Computed values

1. interstitial oxygen near the interfaces of SiO₂ with the two polar faces of 4H-SiC (model 3), 0.7 Å into the amorphous SiO2 from interface 1, the Si face, (0001), of 4H-SiC against SiO2, bonded to 1 C + 1 Si at charge +2, bonded to 2 Si at charge -2: hybrid DFT (HSE06) (remark: one site in one model; a charge may be bound only by the small cell; this method missed its lab check) U_eff = E(q+1) + E(q−1) − 2E(q) at q = 0 3.31 eV, U_eff = E(q+1) + E(q−1) − 2E(q) at q = -1 0.14 eV
2. substitutional N on an O site near the amorphous SiO₂/amorphous InGaZnO₄ interface, distance to interface 1 = 0.8 Å, in a-InGaZnO₄, nearest neighbors 1 × Ga, 1 × In, 1 × Si: HISS (remark: one site in one model; includes a wider rearrangement of the stack; not converged with the cell's size; an unsure charge correction; the same calculation in HSE06 missed its lab check) U_eff = E(q+1) + E(q−1) − 2E(q) at q = +4 -1.01 eV, U_eff = E(q+1) + E(q−1) − 2E(q) at q = +3 0.62 eV
3. interstitial Si near the interface of HfO2/SiO2 on Si(001), 2.6 Å into the amorphous SiO2 from interface 1, the upper (001) face of Si against SiO2, bonded to 2 O at charge +2, bonded to 1 O + 2 Si at charge -2: DFT (r2SCAN) (remark: one site in one model; includes a wider rearrangement of the stack; the defect moves or rebonds away from this site; its depth differs with its charge; the same calculation in HSE06 missed its lab check) U_eff = E(q+1) + E(q−1) − 2E(q) at q = +1 -0.33 eV